Calculated properties

Ta2NbB4 in Immm
functional: PBEsol
formation energy: -0.85 eV/atom

SrMoO4 in I4_1/amd
functional: LAK
formation energy: -2.86 eV/atom
experiment: SrMoO4 (I41/a): formation enthalpy = -1561.1 kJ/mol (298 K)

ZrSiO4 in Pmmm
functional: MACE-MPA-0+D3(BJ) (machine-learned potential)
formation energy: -2.92 eV/atom
experiment: ZrSiO4 (phase not stated): formation enthalpy = -2033.4 kJ/mol (298 K)

AgZnCdTlS4 in Aem2
functional: HSE06
formation energy: -0.51 eV/atom

CaRuN3 in Cmcm
functional: OFR2
remark: doubtful: it includes the strain energy of another functional's geometry
formation energy: -0.31 eV/atom

CsKO2 in C2/c
functional: LDA
remark: doubtful: it includes the strain energy of another functional's geometry
formation energy: -1.44 eV/atom

GeSiCSn in Pmm2
functional: r2SCAN
formation energy: 0.47 eV/atom

CrRh in Pmma
functional: RPA@PBEsol
remark: doubtful: it includes the strain energy of another functional's geometry
formation energy: -0.14 eV/atom

Zr5In2Ge in I4/mmm
functional: PBEsol
formation energy: -0.42 eV/atom

AuAgSi4P4 in P2/c
functional: r2SCAN
remark: doubtful: it includes the strain energy of another functional's geometry
formation energy: 0.18 eV/atom

La2GeBr2 in R-3m
functional: r2SCAN+rVV10
formation energy: -1.87 eV/atom

C2N2Te3 in Pnma
functional: HSE06+D3(BJ)
formation energy: 0.58 eV/atom

PtNi3Si2 in P-6m2
functional: RPA@PBEsol
remark: doubtful: it includes the strain energy of another functional's geometry
formation energy: -0.39 eV/atom

TaMoAuAl5 in Pmm2
functional: r2SCAN
formation energy: -0.34 eV/atom

Pt4SiGe3 in Pm
functional: PBEsol
formation energy: -0.56 eV/atom

ScGeNO2 in Imma
functional: LDA
remark: doubtful: it includes the strain energy of another functional's geometry
formation energy: -2.03 eV/atom